DFT results

tetragonal WReO6 in #123 | LAK | average DOS within approximately ±0.2 eV of the Fermi level 0.177 states/eV per atom
Sn2C3Si3 in Cm, +2.25% uniaxial strain along [001] | LDA | average DOS within approximately ±0.2 eV of the Fermi level 0.160 states/eV per atom | elastic strain energy 4.824 meV/atom | uniaxial tensile stress (negative in compression) 4.174 GPa